Q: What does r2SCAN ΔSCF on r2SCAN+rVV10 geometries give for a C atom (bonded to 3 H and N; one of 8 alike) of intact adsorbed Hf(NMe2)4 on bare C54-TiSi2(001) (coverage 0.64 per nm²) (remark: not checked against measurements; the thin slab distorts; the surface is metastable, as it has a lower form)?
A: The binding-energy shift ΔEB of the C 1s level from that of C bound to 3 H and N in gaseous Hf[N(CH3)2]4 after addition of the adsorbate-free surface's work function φ is -1.51 eV, the initial-state term of the carbon 1s core-level shift (CLS) after adding the adsorbate-free surface's work function, taking carbon bonded to 3 H and N in an isolated Hf[N(CH₃)₂]₄ molecule as zero is 0.59 eV and the final-state (screening) part of the C 1s shift (relative to C bonded to 3 H and N in gaseous Hf(NMe2)4, after adding the adsorbate-free surface's work function) is -2.10 eV.

Q: What does scalar-relativistic ωB97M-V give for a free pair of neutral beryllium and tungsten atoms (lowest electronic state found, relative to the separate atoms) (remark: not checked against measurements; lacks spin-orbit coupling, which matters here)?
A: The interaction energy at a separation of 0.7 Å is 158.6 eV, the interaction energy at a separation of 0.8 Å is 95.87 eV, the interaction energy at a separation of 0.9 Å is 58.42 eV, the interaction energy at a separation of 1 Å is 36.09 eV, the interaction energy at a separation of 1.1 Å is 22.88 eV and the interaction energy at a separation of 1.2 Å is 15.11 eV.

Task: estimate the HSE06 on r2SCAN geometries result for an O atom (bonded to 1 In, 2 Ga and 1 Zn; 3.34 Å from the defect) at an O vacancy holding two H (charge +2; as one H on metal and a hydroxyl; the missing O was bonded to 1 Ga and 3 Zn; nearest metals Ga at 1.7 Å, Zn at 2.1 Å, Zn at 2.2 Å, Zn at 2.7 Å and Ga at 3.0 Å) in amorphous mixed oxide of indium, gallium and zinc in the atomic proportions 1:3:2 (remark: such values missed their lab check; a learned potential made the glass; includes a lasting rearrangement of the glass).
Answer: C_Q(¹⁷O) 3.79 MHz

Q: What does transition-state theory on r2SCAN+rVV10 (no better than guessing on published processes) give for the initial uptake of (cyclopentadienyl)trimethoxohafnium with no inhibitor on clean copper (111) versus OH-terminated amorphous Ta₂O₅ (4.7 OH/nm²) (precursor at 10 Pa) (remark: this method missed its lab check on sticking probabilities; first steps on ideal surfaces, not a film's selectivity; one patch of a glass that a learned potential made; the limits are for a further step that takes 1 s or no time; the slab has a lower form; this approach missed its lab check on selectivity)?
A: The lower limit of log10 r_uptake(Cu(111)) − log10 r_uptake(Ta₂O₅) at 150 °C is -1.7, the lower limit of log10 r_uptake(Cu(111)) − log10 r_uptake(Ta₂O₅) at 250 °C is -5.2, the lower limit of log10 r_uptake(Cu(111)) − log10 r_uptake(Ta₂O₅) at 350 °C is -6.6, the upper bound of log_10(r_Cu(111)/r_Ta₂O₅), r = uptake rate, at 150 °C is -0.2, the upper bound of log_10(r_Cu(111)/r_Ta₂O₅), r = uptake rate, at 250 °C is -1.4 and the upper bound of log_10(r_Cu(111)/r_Ta₂O₅), r = uptake rate, at 350 °C is -2.4.

Q: What does RPBE//rev-vdW-DF2 give for SiCl₂I adsorbed on the Si-terminated CoSi₂(111) surface (remark: the same calculation in rev-vdW-DF2 missed its lab check)?
A: The formation energy (gas-phase reference states: HCl, SiH₄, HI, H₂) is -2.21 eV.

Task: estimate the LAK + defect scattering theory result for the point defect Va_Zr in hexagonal Zr₄Al₃ [P6/mmm] (the 2d Zr site) (remark: not checked against measurements).
Answer: Δρ0,avg/c in the dilute limit 51.1 μΩ cm per at.%

Q: What does ωB97X-D3(BJ) give for the transition state of the gas-phase protolysis Ir(C2H4)2Cp + CH3OH → Ir(C2H4)2(CH3O) + CpH (singlet path)?
A: The unsigned imaginary frequency νi is 693 1/cm and the q_Hirshfeld (first reactant fragment) is 0.05 e.

Q: What does r2SCAN + T-matrix and Boltzmann transport give for the point defect Co_Ga in GaAs (charge -1, 3 unpaired electrons, no free-carrier scattering, 1e20 defects/cm³) (remark: this method missed its lab check on dopants that give free carriers; the defect's scattering is probably a little low; leaves out scattering by the defect's spin or reorientation; the change in the bonds probably reaches beyond the atoms calculated)?
A: The lattice thermal conductivity (LTC) at T = 200 K is 58.3 W/(m K), the lattice thermal conductivity (LTC) at T = 400 K is 27.9 W/(m K) and the lattice thermal conductivity (LTC) at T = 600 K is 17.8 W/(m K).

Task: estimate the r2SCAN-D4//PBE0-D3(BJ) result for the gas-phase reaction Si(OMe)3(OEt) → Si(OMe)2(OEt) + OMe (remark: not checked against measurements).
Answer: bond-breaking enthalpy at 298 K 481.1 kJ mol⁻¹

Q: What does HSE06 on r2SCAN geometries give for an O atom (neighbours Ga at 1.88 Å (which has 5 O), Ga at 1.90 Å (5 O), Ga at 1.95 Å (5 O); H at 2.21 Å; 2.21 Å from the defect) at interstitial H (charge 0; as H on metal; nearest metals Ga at 1.8 Å, Ga at 2.5 Å, Ga at 2.5 Å, Ga at 2.8 Å and Ga at 3.0 Å) in am-Ga₂O₃ (remark: a learned potential made the glass; this form is never the stable one in HSE06)?
A: The isotropic component of the ¹⁷O hyperfine tensor is -42.9 MHz, the ¹⁷O HFC tensor principal value of least magnitude is -32.0 MHz, the intermediate-magnitude principal value of the ¹⁷O hyperfine tensor is -32.4 MHz and the principal ¹⁷O hyperfine coupling constant of largest magnitude is -64.3 MHz.

Task: estimate the r2SCAN+rVV10 result for the reaction Mo(CO)6 → Mo(CO)5* + CO on Cu₂O(100) with 5.6 bridging OH/nm² (model of native copper oxide) (1.43 nm² cell) (remark: this method missed its lab check on barriers).
Answer: activation barrier relative to the adsorbed state 0.89 eV and saddle-point energy relative to the isolated reactants 0.33 eV

Task: estimate the HSE06-D3(BJ)//r2SCAN+rVV10 with a ωB97M-V cluster correction result for the etch step (*O)3Si(NH2) + HF(g) + NH3(g) → (*O)2SiF(NH2) + *OH + NH3(g) (HF breaking the Si-O back bond, with NH3 as the proton's relay) on α-cristobalite SiO2(101) with 4.9 NH2 per nm² (1.63 nm² cell) (remark: r2SCAN+rVV10 missed its lab check on barriers; a better way to the gas may need less; the surface is metastable, as it has a lower form).
Answer: overall energy barrier (largest increase from any state to a subsequent one, including desorption) 1.27 eV